First-principles data

[MS2] Ca2TiNbO6 (P4/mmm): N(E) within ~0.2 eV of E_F = 0.198 states/eV per atom
[PBE+D3] Ga3AlN2As2 (Cmm2), +2% biaxial strain parallel to (001), zero out-of-plane strain: N(E) within ~0.2 eV of E_F = 0.123 states/eV per atom, strain energy E_s = 8.214 meV/atom, average in-plane normal stress (+ tensile, − compressive) = 4.080 GPa
[DFT (PBE)] LiGaZr2O6 (P4/mmm): N(E) within ~0.2 eV of E_F = 0.599 states/eV per atom
[optB86b-vdW] TaMoS2Te2 (P3m1), +1.6% isotropic strain within the (0001) plane: N(E) within ~0.2 eV of E_F = 0.564 states/eV per atom